DFT results

| compound | system | theory | remark | result |
|---|---|---|---|---|
| Pt(111) bearing 3.7 terrace Br per nm² | etch step *PtBr + *Br → PtBr2(g) (the Pt is an adatom, and takes Br from the terrace), surface unit cell of 1.07 nm² | transition-state theory on rev-vdW-DF2//r2SCAN+rVV10 | not checked against measurements; its electronic state is in doubt; other bonds change too; the products lie above the transition state; the saddle may be that of another motion | log10(k/s⁻¹) for barrier crossing at 25 °C 10.8; log10(k/s⁻¹) for barrier crossing at 250 °C 11.5; log10(k/s⁻¹) for barrier crossing at 600 °C 11.9 |
| otherwise clean Si(001)-2×1 with one C atom in the nearest top site of the same kind that isn't bonded to the site | reaction GeH3* → GeH2* + H* (decomposition of an adsorbed fragment; the group's H moves to a surface Si atom that is three or more bonds from its site, and its Ge atom bonds to a surface Si atom that is bonded to its site) at the two atoms of one dimer (Si-GeH3 and Si-H), surface cell area 2.36 nm² | transition-state theory on RPBE//r2SCAN+rVV10 | r2SCAN+rVV10 missed its lab check on barriers; a bare dimer is flat rather than buckled in some state; a higher saddle may lie on the way; a spin crossing wasn't calculated; a structure isn't fully relaxed | log10(k/s⁻¹) at 400 °C 5.0; log10(k/s⁻¹) at 600 °C 6.7; log10(k/s⁻¹) at 800 °C 7.7; log10(k/s⁻¹) at 1000 °C 8.4 |
| β-Si3N4(0001) bearing 6.0 NH2 groups and 6.0 NH groups per nm² | reaction N-BCl2* + N2H4 → N-BCl(NHNH2)* + HCl (co-reactant's ligand exchange; following N-H* + BCl3 → N-BCl2* + HCl; the grafted B is bonded to one NH of the surface), surface cell area 1.50 nm² | transition-state theory on HSE06-D3(BJ)//r2SCAN+rVV10 | r2SCAN+rVV10 missed its lab check on barriers; the products lie above the transition state | base-10 logarithm of the rate constant (s⁻¹) at 400 °C, with the adsorbed state as the initial state 8.7 |
| amorphous SiO2 surface with an OH density of 4.1 nm⁻² | etch step (*O)2SiF(OH) + HF(g) + HF(g) → (*O)SiF2(OH) + *OH + HF(g) (HF breaking the Si-O back bond, with a second HF as the proton's relay), initial Si site coordination: 1 F at 1.59 Å + 3 O at 1.59/1.61/1.63 Å, A_cell = 1.45 nm² | transition-state theory on HSE06-D3(BJ)//r2SCAN+rVV10 | r2SCAN+rVV10 missed its lab check on barriers; one patch of a glass that a learned potential made; one site of one small amorphous model; the reference surface relaxed to a lower form; the surface is metastable, as it has a lower form | base-10 logarithm of the forward rate constant in s⁻¹ at 25 °C, with the adsorbed state as the initial state -3.6; base-10 logarithm of the forward rate constant in s⁻¹ at 250 °C, with the adsorbed state as the initial state 2.8; base-10 logarithm of the forward rate constant in s⁻¹ at 600 °C, with the adsorbed state as the initial state 6.1 |
| H/Ge(110) at a coverage of one H on every top-layer Ge atom | etch step (*Ge)(*GeH)2GeF + HF(g) + NH3(g) → (*Ge)(*GeH)GeF2 + *GeH2 + NH3(g) (HF breaking the Ge-Ge chain bond, with NH3 as the proton's relay), 1.36 nm² supercell | transition-state theory on HSE06-D3(BJ)//r2SCAN+rVV10 | r2SCAN+rVV10 missed its lab check on barriers | log10 of the forward rate constant (s⁻¹) at 25 °C, starting from the adsorbed reactant -26.4; log10 of the forward rate constant (s⁻¹) at 250 °C, starting from the adsorbed reactant -9.9; log10 of the forward rate constant (s⁻¹) at 600 °C, starting from the adsorbed reactant -1.0 |
| otherwise H-covered Si(110) | reaction SiHCl3(g) → SiHCl2* + Cl* (dissociative adsorption) at two bonded surface atoms (bare Ge and bare Ge), 1.25 nm² cell | transition-state theory on HSE06-D3(BJ)//r2SCAN+rVV10 | r2SCAN+rVV10 missed its lab check on barriers | base-10 logarithm of the rate constant (s⁻¹) at 800 °C, with the adsorbed state as the initial state 9.6; base-10 logarithm of the rate constant (s⁻¹) at 1000 °C, with the adsorbed state as the initial state 9.9 |
| clean Si(001)-2×1 with +3.0% in-plane biaxial strain | reaction SiH3CH3(g) → SiH2CH3* + H* (dissociative adsorption) at the two atoms of one dimer (bare Si and bare Si), surface cell area 2.51 nm² | transition-state theory on rev-vdW-DF2//r2SCAN+rVV10 | r2SCAN+rVV10 missed its lab check on barriers | base-10 logarithm of the rate constant (s⁻¹) at 800 °C, with the adsorbed state as the initial state 10.9; base-10 logarithm of the rate constant (s⁻¹) at 1000 °C, with the adsorbed state as the initial state 11.1 |
| Al(111) bearing 3.6 terrace Cl per nm² | etch step *AlCl2 + *Cl → AlCl3(g) (the Al is an adatom, and takes Cl from the terrace), surface unit cell of 1.10 nm² | transition-state theory on RPBE//r2SCAN+rVV10 | not checked against measurements; the products lie above the transition state | log10(k/s⁻¹) for barrier crossing at 25 °C 11.2; log10(k/s⁻¹) for barrier crossing at 250 °C 11.8; log10(k/s⁻¹) for barrier crossing at 600 °C 12.1 |
| clean AlN(10-10) | reaction Al(CH3)3(g) → Al(CH3)2* + CH3* (dissociative adsorption; Al(CH3)2 goes to the N atom and CH3 to the Al atom) at two bonded surface atoms (bare Al and bare N), 1.23 nm² cell | transition-state theory on rev-vdW-DF2//r2SCAN+rVV10 | r2SCAN+rVV10 missed its lab check on barriers | base-10 logarithm of the rate constant (s⁻¹) at 1100 °C, with the adsorbed state as the initial state 12.1; base-10 logarithm of the rate constant (s⁻¹) at 1350 °C, with the adsorbed state as the initial state 12.1; base-10 logarithm of the rate constant (s⁻¹) at 1600 °C, with the adsorbed state as the initial state 12.1 |
| amorphous InGaZnO4 with 6.9 OH per nm² | reaction O-H* + O-SiH2Cl* → (O)2SiH2* + HCl (later ligand exchange; following O-H* + SiH2Cl2 → O-SiH2Cl* + HCl; the grafted Si is bonded to one O of the surface), 1.16 nm² cell | transition-state theory on r2SCAN+rVV10 | this method missed its lab check on barriers; may be largely strain; one patch of a glass that a learned potential made | log10(k/s⁻¹) at 100 °C 2.5; log10(k/s⁻¹) at 200 °C 4.3; log10(k/s⁻¹) at 300 °C 5.4; log10(k/s⁻¹) at 400 °C 6.3 |
| Ru(0001) with a 0.25 ML p(2×2) O overlayer in hcp hollow sites | reaction TiCl4 → TiCl3* + Cl* (dissociative adsorption), surface cell area 1.01 nm² | transition-state theory on r2SCAN+rVV10 | this method missed its lab check on barriers; the saddle may be that of another motion | base-10 logarithm of the rate constant (s⁻¹) at 100 °C, with the adsorbed state as the initial state 8.5; base-10 logarithm of the rate constant (s⁻¹) at 200 °C, with the adsorbed state as the initial state 9.3; base-10 logarithm of the rate constant (s⁻¹) at 300 °C, with the adsorbed state as the initial state 9.9; base-10 logarithm of the rate constant (s⁻¹) at 400 °C, with the adsorbed state as the initial state 10.3 |
| clean Si(001)-(2×1) with one subsurface Sn atom just below the reaction site | reaction PH3(g) → PH2* + H* (dissociative adsorption) at the two atoms of one dimer (bare Si and bare Si), surface cell area 2.36 nm² | transition-state theory on rev-vdW-DF2//r2SCAN+rVV10 | r2SCAN+rVV10 missed its lab check on barriers; the adsorbed state is at another site | base-10 logarithm of the rate constant (s⁻¹) at 400 °C, with the adsorbed state as the initial state 7.4; base-10 logarithm of the rate constant (s⁻¹) at 600 °C, with the adsorbed state as the initial state 8.5; base-10 logarithm of the rate constant (s⁻¹) at 800 °C, with the adsorbed state as the initial state 9.3; base-10 logarithm of the rate constant (s⁻¹) at 1000 °C, with the adsorbed state as the initial state 9.8 |
| Rh(111) with 4.0 Br per nm² on its terrace | etch step *RhBr + *Br → RhBr2(g) (the Rh is an adatom, and takes Br from the terrace), 0.99 nm² cell | transition-state theory on RPBE//r2SCAN+rVV10 | not checked against measurements; a higher saddle may lie on the way; another form of the site takes a further ligand with no barrier; its electronic state is in doubt; r2SCAN+rVV10's magnetism here may be an artefact; the products lie above the transition state | log10(k/s⁻¹) for barrier crossing at 25 °C 10.8; log10(k/s⁻¹) for barrier crossing at 250 °C 11.4; log10(k/s⁻¹) for barrier crossing at 600 °C 11.8 |
| hydroxylated wurtzite ZnO(0001) surface with a bridging OH density of 5.6 nm⁻² | reaction O-H* + Sn(iPr)(NMe2)3 → O-Sn(iPr)(NMe2)2* + HNMe2 (first ligand exchange), surface cell area 1.08 nm² | transition-state theory on r2SCAN+rVV10 | this method missed its lab check on barriers; the polar slab has an unscreened field; the products lie above the transition state | base-10 logarithm of the rate constant (s⁻¹) at 100 °C, with the adsorbed state as the initial state 11.3; base-10 logarithm of the rate constant (s⁻¹) at 200 °C, with the adsorbed state as the initial state 11.7; base-10 logarithm of the rate constant (s⁻¹) at 300 °C, with the adsorbed state as the initial state 11.9; base-10 logarithm of the rate constant (s⁻¹) at 400 °C, with the adsorbed state as the initial state 12.1 |
| clean (111) surface of iridium | etch step O2(g) → O (on 1 Ir) + O (on 3 Ir) (O2 breaking its O-O bond), surface unit cell of 1.02 nm² | transition-state theory on r2SCAN+rVV10 | not checked against measurements | base-10 logarithm of the forward rate constant in s⁻¹ at 25 °C, with the adsorbed state as the initial state 11.0; base-10 logarithm of the forward rate constant in s⁻¹ at 250 °C, with the adsorbed state as the initial state 11.9 |
| otherwise H-covered Si0.75Ge0.25(001)-2×1, strained to the lattice of Si (−1.0%) | reaction SiH2Cl2(g) → SiH2Cl* + Cl* (dissociative adsorption) at the two atoms of one dimer (bare Ge and bare Ge), 2.36 nm² cell | transition-state theory on HSE06-D3(BJ)//r2SCAN+rVV10 | r2SCAN+rVV10 missed its lab check on barriers; one random arrangement of the alloy | base-10 logarithm of the rate constant (s⁻¹) at 800 °C, with the adsorbed state as the initial state 10.3; base-10 logarithm of the rate constant (s⁻¹) at 1000 °C, with the adsorbed state as the initial state 10.5 |